DFT results

1. (0001) face of hexagonal-phase La2O3 after hydroxylation, with OH at an areal density of 10.0 nm⁻², Zn atom (in C2H5Zn; bonded to C, and to 3 O of the surface) of the adsorbed product of the step O-H* + ZnEt2 → O-ZnEt* + C2H6, θ = 0.83 nm⁻²: HSE06 ΔSCF on r²SCAN+rVV10 geometries (remark: not checked against measurements; one of several forms of this termination; the surface is metastable, as it has a lower form; the product may have lower forms; a little less sure, as it converged slowly) Zn 2p3/2 binding-energy shift from the gas-phase ZnEt2 reference (Zn bonded to 2 C) -3.43 eV